First-principles data

the aqueous equilibrium [Sr(H3SiO4)(H2O)6]⁺ + H2O ⇌ [Sr(H3SiO4)(OH)(H2O)6] + H⁺, ligand, in any protonation state: silicate; r2SCAN-D4/SMD//B3LYP-D4 with no outer waters and a literature proton hydration energy (remark: the same calculation in ωB97M-V/SMD missed its lab check; the method's mean absolute error on like measurements is 4.0 log units); negative base-10 logarithm of the acid dissociation constant at 25 °C 14.4
the aqueous equilibrium [Cr(H3SiO4)(H2O)5]²⁺ ⇌ [Cr(H3SiO4)(OH)(H2O)4]⁺ + H⁺, ligand, in any protonation state: silicate; ωB97M-V/SMD//B3LYP-D4 with 12 explicit outer waters (remark: this method missed its lab check; the method's mean absolute error on like measurements is 1.6 log units); negative base-10 logarithm of the acid dissociation constant at 25 °C 1.3; standard Gibbs free energy change for the reaction at 25 °C 7.2 kJ/mol
H⁺ release from aqueous [Co(C2H6O7P2)(H2O)4]⁺ with elimination of H2O to form dissolved [Co(C2H5O7P2)(H2O)3], ligand, in any protonation state: 1-hydroxyethane-1,1-diphosphonate; ωB97M-V/SMD//B3LYP-D4 with no outer waters and a literature proton hydration energy (remark: this method missed its lab check; the method's mean absolute error on like measurements is 4.1 log units; a ligand is largely a radical, so the oxidation state is only formal); negative base-10 logarithm of the acid dissociation constant at 25 °C -4.9; standard Gibbs free energy change for the reaction at 25 °C -28.1 kJ/mol
ionization of [Ni(C2H3N3)2(H2O)4]²⁺ in water to H⁺ and the conjugate base [Ni(C2H2N3)(C2H3N3)(H2O)4]⁺, ligand, in any protonation state: 1,2,4-triazole; r2SCAN-D4/SMD//B3LYP-D4 with 12 explicit outer waters (remark: the same calculation in ωB97M-V/SMD missed its lab check; the method's mean absolute error on like measurements is 2.6 log units); negative base-10 logarithm of the acid dissociation constant at 25 °C 6.2
ionization of [Zn(C2H3N3)2(H2O)4]²⁺ in water to H⁺ and the conjugate base [Zn(C2H2N3)(C2H3N3)(H2O)4]⁺, ligand, in any protonation state: 1,2,4-triazole; r2SCAN-D4/SMD//B3LYP-D4 with 12 explicit outer waters (remark: the same calculation in ωB97M-V/SMD missed its lab check; the method's mean absolute error on like measurements is 2.6 log units); negative base-10 logarithm of the acid dissociation constant at 25 °C 3.6
the aqueous equilibrium [Pt(HSO4)(H2O)3]⁺ ⇌ [Pt(SO4)(H2O)3] + H⁺, ligand, in any protonation state: sulfate; r2SCAN-D4/SMD//B3LYP-D4 with no outer waters and a literature proton hydration energy (remark: the same calculation in ωB97M-V/SMD missed its lab check; the method's mean absolute error on like measurements is 4.0 log units); negative base-10 logarithm of the acid dissociation constant at 25 °C -7.4
aqueous acid–base equilibrium [Cd(C6H4O2)(H2O)3] ⇌ H⁺ + [Cd(C6H4O2)(OH)(H2O)2]⁻, ligand, in any protonation state: catecholate; ωB97M-V/SMD//B3LYP-D4 with 12 explicit outer waters (remark: this method missed its lab check; the method's mean absolute error on like measurements is 1.6 log units); negative base-10 logarithm of the acid dissociation constant at 25 °C 10.1; standard Gibbs free energy change for the reaction at 25 °C 57.8 kJ/mol
ionization of [Ca(NH2OH)(H2O)7]²⁺ in water to H⁺ and the conjugate base [Ca(NH2OH)(OH)(H2O)6]⁺, ligand, in any protonation state: hydroxylamine; PBE0-D3(BJ)/SMD//B3LYP-D4 with no outer waters and a literature proton hydration energy (remark: the same calculation in ωB97M-V/SMD missed its lab check; the method's mean absolute error on like measurements is 4.1 log units); negative base-10 logarithm of the acid dissociation constant at 25 °C 12.6
the aqueous equilibrium [TiCl(H2O)5]²⁺ ⇌ [TiCl(OH)(H2O)4]⁺ + H⁺; PBE0-D3(BJ)/SMD//B3LYP-D4 with 12 explicit outer waters (remark: the same calculation in ωB97M-V/SMD missed its lab check; the method's mean absolute error on like measurements is 2.2 log units); negative base-10 logarithm of the acid dissociation constant at 25 °C -0.6
formation of neutral [Ca(C2H6O7P2)(H2O)5] and H⁺ from the [Ca(C2H7O7P2)(H2O)5]⁺ cation in water, ligand, in any protonation state: 1-hydroxyethane-1,1-diphosphonate; ωB97M-V/C-PCM//B3LYP-D4 with no outer waters and a literature proton hydration energy (remark: the same calculation in ωB97M-V/SMD missed its lab check); negative base-10 logarithm of the acid dissociation constant at 25 °C -0.2
the aqueous equilibrium [Pt(C2H3N3)(H2O)3]²⁺ ⇌ [Pt(C2H3N3)(OH)(H2O)2]⁺ + H⁺, ligand, in any protonation state: 1,2,4-triazole; ωB97M-V/C-PCM//B3LYP-D4 with no outer waters and a literature proton hydration energy (remark: the same calculation in ωB97M-V/SMD missed its lab check); negative base-10 logarithm of the acid dissociation constant at 25 °C -4.8
ionization of [Bi(C2HO4)(H2O)6]²⁺ in water to H⁺ and the conjugate base [Bi(C2O4)(H2O)6]⁺, ligand, in any protonation state: oxalate; LC-ωPBE-D3(BJ)/SMD//B3LYP-D4 with no outer waters and a literature proton hydration energy (remark: the same calculation in ωB97M-V/SMD missed its lab check; the method's mean absolute error on like measurements is 4.1 log units); negative base-10 logarithm of the acid dissociation constant at 25 °C -3.6
protolytic equilibrium [Ag(C2H3O2)(H2O)2] ⇌ H⁺ + [Ag(C2H3O2)(OH)]⁻ + H2O in aqueous medium, ligand, in any protonation state: acetate; ωB97M-V/SMD//B3LYP-D4 with 12 explicit outer waters plus a DLPNO-CCSD(T) correction found without them (remark: the same calculation in ωB97M-V/SMD missed its lab check; the method's mean absolute error on like measurements is 1.9 log units); negative base-10 logarithm of the acid dissociation constant at 25 °C 11.3
the aqueous equilibrium [Ge(C2O4)2(H2O)2] ⇌ [Ge(C2O4)2(OH)(H2O)]⁻ + H⁺, ligand, in any protonation state: oxalate; ωB97M-V/C-PCM//B3LYP-D4 with no outer waters and a literature proton hydration energy (remark: the same calculation in ωB97M-V/SMD missed its lab check); negative base-10 logarithm of the acid dissociation constant at 25 °C -13.7
dissociation of [Bi(HSO4)(H2O)7]²⁺ into [Bi(SO4)(H2O)6]⁺, H2O and H⁺ in water, ligand, in any protonation state: sulfate; LC-ωPBE-D3(BJ)/SMD//B3LYP-D4 with no outer waters and a literature proton hydration energy (remark: the same calculation in ωB97M-V/SMD missed its lab check; the method's mean absolute error on like measurements is 4.1 log units); negative base-10 logarithm of the acid dissociation constant at 25 °C -5.1
formation of neutral [Pd(SO4)(H2O)3] and H⁺ from the [Pd(HSO4)(H2O)3]⁺ cation in water, ligand, in any protonation state: sulfate; LC-ωPBE-D3(BJ)/SMD//B3LYP-D4 with no outer waters and a literature proton hydration energy (remark: the same calculation in ωB97M-V/SMD missed its lab check; the method's mean absolute error on like measurements is 4.1 log units); negative base-10 logarithm of the acid dissociation constant at 25 °C -5.5
ionization of [Cr(C2H3O2)(H2O)5]²⁺ in water to H⁺ and the conjugate base [Cr(C2H3O2)(OH)(H2O)4]⁺, ligand, in any protonation state: acetate; r2SCAN-D4/SMD//B3LYP-D4 with 12 explicit outer waters (remark: the same calculation in ωB97M-V/SMD missed its lab check; the method's mean absolute error on like measurements is 2.6 log units); negative base-10 logarithm of the acid dissociation constant at 25 °C 1.9
aqueous acid–base equilibrium [TaF2(OH)3(H2O)] ⇌ H⁺ + [TaOF2(OH)2(H2O)]⁻; PBE0-D3(BJ)/SMD//B3LYP-D4 with 12 explicit outer waters (remark: the same calculation in ωB97M-V/SMD missed its lab check; the method's mean absolute error on like measurements is 2.2 log units); negative base-10 logarithm of the acid dissociation constant at 25 °C 1.8
H⁺ release from aqueous [Sn(HSO4)(H2O)4]⁺ with elimination of H2O to form dissolved [Sn(SO4)(H2O)3], ligand, in any protonation state: sulfate; PBE0-D3(BJ)/SMD//B3LYP-D4 with 12 explicit outer waters (remark: the same calculation in ωB97M-V/SMD missed its lab check; the method's mean absolute error on like measurements is 2.2 log units); negative base-10 logarithm of the acid dissociation constant at 25 °C -4.1
aqueous reaction [CeF4(H2O)3]⁻ → [CeF4(OH)(H2O)]²⁻ + H2O + H⁺; ωB97M-V/SMD//B3LYP-D4 with no outer waters and a literature proton hydration energy (remark: this method missed its lab check; the method's mean absolute error on like measurements is 4.1 log units); negative base-10 logarithm of the acid dissociation constant at 25 °C 13.1; standard Gibbs free energy change for the reaction at 25 °C 74.9 kJ/mol
deprotonation of aqueous [Zr(HPO4)(H2PO4)(OH)(H2O)4] to give [Zr(HPO4)2(OH)(H2O)2]⁻, 2 H2O and H⁺, ligand, in any protonation state: phosphate; r2SCAN-D4/SMD//B3LYP-D4 with no outer waters and a literature proton hydration energy (remark: the same calculation in ωB97M-V/SMD missed its lab check; the method's mean absolute error on like measurements is 4.0 log units); negative base-10 logarithm of the acid dissociation constant at 25 °C 0.6
aqueous equilibrium [Fe(C4H4O6)(H2O)3] + 2 H2O ⇌ [Fe(C4H4O6)(OH)(H2O)4]⁻ + H⁺, ligand, in any protonation state: L-tartrate; ωB97M-V/SMD//B3LYP-D4 with 12 explicit outer waters (remark: this method missed its lab check; the method's mean absolute error on like measurements is 1.6 log units); negative base-10 logarithm of the acid dissociation constant at 25 °C 9.8; standard Gibbs free energy change for the reaction at 25 °C 56.0 kJ/mol
aqueous acid–base equilibrium [Sn(C6H4O2)(OH)2(H2O)2] ⇌ H⁺ + [Sn(C6H4O2)(OH)3(H2O)]⁻, ligand, in any protonation state: catecholate; PBE0-D3(BJ)/SMD//B3LYP-D4 with no outer waters and a literature proton hydration energy (remark: the same calculation in ωB97M-V/SMD missed its lab check; the method's mean absolute error on like measurements is 4.1 log units); negative base-10 logarithm of the acid dissociation constant at 25 °C 3.6
protolytic equilibrium [Fe(C3H2O4)(H2O)4] ⇌ H⁺ + [Fe(C3H2O4)(OH)(H2O)2]⁻ + H2O in aqueous medium, ligand, in any protonation state: malonate; LC-ωPBE-D3(BJ)/SMD//B3LYP-D4 with no outer waters and a literature proton hydration energy (remark: the same calculation in ωB97M-V/SMD missed its lab check; the method's mean absolute error on like measurements is 4.1 log units); negative base-10 logarithm of the acid dissociation constant at 25 °C 10.1
acid–base equilibrium [Au(C3H4N2)(H2O)3]³⁺ ⇌ H⁺ + [Au(C3H4N2)(OH)(H2O)2]²⁺ in aqueous medium, ligand, in any protonation state: pyrazole; DLPNO-CCSD(T)/CBS//B3LYP-D4 plus ωB97M-V/SMD solvation with no outer waters and a literature proton hydration energy (remark: the same calculation in ωB97M-V/SMD missed its lab check; the method's mean absolute error on like measurements is 4.4 log units); negative base-10 logarithm of the acid dissociation constant at 25 °C -18.1
loss of H⁺ from [TaOF2(OH)2(H2O)]⁻ to give [TaOF2(OH)3]²⁻ in aqueous solution; ωB97M-V/SMD//B3LYP-D4 with no outer waters and a literature proton hydration energy (remark: this method missed its lab check; the method's mean absolute error on like measurements is 4.1 log units); negative base-10 logarithm of the acid dissociation constant at 25 °C 9.9; standard Gibbs free energy change for the reaction at 25 °C 56.6 kJ/mol
aqueous acid–base equilibrium [SnCl2(H2O)] ⇌ H⁺ + [SnCl2(OH)]⁻; ωB97M-V/SMD//B3LYP-D4 with no outer waters and a literature proton hydration energy (remark: this method missed its lab check; the method's mean absolute error on like measurements is 4.1 log units); negative base-10 logarithm of the acid dissociation constant at 25 °C 2.4; standard Gibbs free energy change for the reaction at 25 °C 13.9 kJ/mol
formation of neutral [Ca(SO4)(H2O)7] and H⁺ from the [Ca(HSO4)(H2O)7]⁺ cation in water, ligand, in any protonation state: sulfate; r2SCAN-D4/SMD//B3LYP-D4 with 12 explicit outer waters (remark: the same calculation in ωB97M-V/SMD missed its lab check; the method's mean absolute error on like measurements is 2.6 log units); negative base-10 logarithm of the acid dissociation constant at 25 °C -0.5
loss of H⁺ from [Ru(C2H7NO)(H2O)4]²⁺ with uptake of H2O, giving [Ru(C2H7NO)(OH)(H2O)4]⁺ in aqueous solution, ligand, in any protonation state: ethanolamine; r2SCAN-D4/SMD//B3LYP-D4 with no outer waters and a literature proton hydration energy (remark: the same calculation in ωB97M-V/SMD missed its lab check; the method's mean absolute error on like measurements is 4.0 log units); negative base-10 logarithm of the acid dissociation constant at 25 °C 10.0
the aqueous equilibrium [Pd(SO4)(H2O)3] ⇌ [Pd(SO4)(OH)(H2O)2]⁻ + H⁺, ligand, in any protonation state: sulfate; ωB97M-V/C-PCM//B3LYP-D4 with no outer waters and a literature proton hydration energy (remark: the same calculation in ωB97M-V/SMD missed its lab check); negative base-10 logarithm of the acid dissociation constant at 25 °C 0.6
the aqueous equilibrium [Pb(C3H2O4)(H2O)3] ⇌ [Pb(C3H2O4)(OH)(H2O)2]⁻ + H⁺, ligand, in any protonation state: malonate; PBE0-D3(BJ)/SMD//B3LYP-D4 with no outer waters and a literature proton hydration energy (remark: the same calculation in ωB97M-V/SMD missed its lab check; the method's mean absolute error on like measurements is 4.1 log units); negative base-10 logarithm of the acid dissociation constant at 25 °C 13.0
aqueous acid–base equilibrium [Sn(C3H2O4)(OH)2(H2O)2] ⇌ H⁺ + [Sn(C3H2O4)(OH)3(H2O)]⁻, ligand, in any protonation state: malonate; PBE0-D3(BJ)/SMD//B3LYP-D4 with no outer waters and a literature proton hydration energy (remark: the same calculation in ωB97M-V/SMD missed its lab check; the method's mean absolute error on like measurements is 4.1 log units); negative base-10 logarithm of the acid dissociation constant at 25 °C 1.3